Computed values

crystal & symmetry & system & method & remark & result \\
\hline
Ga4Sb3As & I-42m & holes & r2SCAN + spin-orbit coupling & The undoped crystal's own electrons and holes change the coefficient by 10 μV/K or more up to 10¹⁸ per cm³ at 600 K and up to 10¹⁹ at 900 K, and the second set's often at heavier doping and lower temperature too. Those values, of which some even have their sign reversed, hang on the gap, and on giving electrons and holes the same relaxation time. r2SCAN usually makes a gap too narrow. HSE06 gives these bands a gap of 0.73 eV & maximum S²σ/τ at 300 K 4.7 ×10¹⁰ W/(m K² s); maximum S²σ/τ at 600 K 18 ×10¹⁰ W/(m K² s); maximum S²σ/τ at 900 K 38 ×10¹⁰ W/(m K² s) \\
1:2 ordered perovskite Ba3MgTa2O9 & - & - & r²SCAN & - & pressure coefficient of the highest-frequency mode 6.3 cm-1/GPa; mode Grüneisen parameter of the highest-frequency phonon 1.14; minimum phonon Gruneisen parameter with a low-frequency cutoff of 50 cm-1 0.45; bulk modulus B 146 GPa \\
UO3 & Pm-3m & - & r2SCAN + spin-orbit coupling & The undoped crystal's own electrons and holes change the coefficient by 10 μV/K or more up to 10¹⁸ per cm³ at 900 K, and the second set's often at heavier doping and lower temperature too. Those values hang on the gap, and on giving electrons and holes the same relaxation time. r2SCAN usually makes a gap too narrow. HSE06 gives these bands a gap of 2.39 eV & intrinsic Seebeck coefficient at 600 K 711 μV/K; intrinsic Seebeck coefficient at 900 K 529 μV/K \\
BaLaMgSbO6 & F-43m & positive charge carriers (holes) & r2SCAN + spin-orbit coupling & - & Seebeck coefficient (1e+18 cm⁻³ doping, 900 K) 848 μV/K; Seebeck coefficient (1e+19 cm⁻³ doping, 900 K) 649 μV/K; Seebeck coefficient (1e+20 cm⁻³ doping, 900 K) 451 μV/K; Seebeck coefficient (1e+21 cm⁻³ doping, 900 K) 254 μV/K \\
LuY3O6 & C2 & - & r²SCAN & - & dimensionless Fröhlich coupling strength for electrons 1.87; binding energy of the electron polaron 139 meV; polaron effective mass m*_p (electron) 0.76 mₑ; effective longitudinal optical phonon frequency 72 meV \\
Ca2SnO2S2 & C2/m & positive charge carriers (holes) & r2SCAN + spin-orbit coupling & - & Seebeck coefficient (1e+18 cm⁻³ doping, 300 K) 652 μV/K; Seebeck coefficient (1e+19 cm⁻³ doping, 300 K) 454 μV/K; Seebeck coefficient (1e+20 cm⁻³ doping, 300 K) 257 μV/K; Seebeck coefficient (1e+21 cm⁻³ doping, 300 K) 95 μV/K \\
SrPd2Ga5 & Immm & - & r²SCAN & - & temperature coefficient of resistance (TCR) at 300 K 0.34 % per K; 77 K resistivity 5.0 μΩ-cm; resistivity of a 8 nm nanowire along the most favorable of the three axes at 300 K 39 μΩ-cm; electronic mean free path λ at T = 300 K weighted by contribution to the current 7.5 nm; Drude scattering time τ at 300 K 7.6 fs; electronic thermal conductivity LσT at 300 K (Wiedemann–Franz) 31 W/m-K \\
ordered GeSe0.75S0.25 & P-1 & - & r2SCAN+rVV10 & - & germanium phonon band centre 133 1/cm; selenium phonon band centre 137 1/cm; sulfur phonon band centre 223 1/cm \\